First-principles data

Al (space group Fm-3m), free-standing 0.45 nm diameter [111] nanowire, 7 atoms per repeat | DFT (r2SCAN) (remark: not checked against measurements) | formation energy per atom relative to the parent bulk crystal at 0 K: 1.133 eV per atom | effective surface energy γ_eff at 0 K (excess energy per nominal area): 1.29 J/m2
hexagonal tantalum nitride (space group No. 187), free-standing [2-1-10] NW (diameter 0.61 nm), 8 atoms per unit cell, composition Ta4N4 | DFT (r2SCAN) (remark: not checked against measurements; magnetic here, unlike the bulk, perhaps spuriously) | formation energy per atom relative to the parent bulk crystal at 0 K: 1.397 eV per atom | effective surface energy γ_eff at 0 K (excess energy per nominal area): 3.17 J/m2